Calculated properties

With r2SCAN, we obtain for Sb-121 Moessbauer spectrometry of tetragonal Sr2MgCu3Sb4 (space group P-4m2, #115) an average Mössbauer isomer shift (IS) referenced to InSb of 0.39 mm/s. Calculations on Sb-121 Moessbauer spectrometry of monoclinic Sr3Hg2Sb4 (space group C2/m, #12) with r2SCAN+rVV10 yield an average Mössbauer isomer shift (IS) referenced to InSb of 0.02 mm/s. Calculations on Sb-121 Moessbauer spectrometry of monoclinic AgSbOSe (space group P2_1, #4) with r2SCAN yield an average Mössbauer isomer shift (IS) referenced to InSb of -4.53 mm/s. Calculations on Sb-121 Moessbauer spectrometry of α-SbO2 with r2SCAN yield an average Mössbauer isomer shift (IS) referenced to InSb of 1.09 mm/s.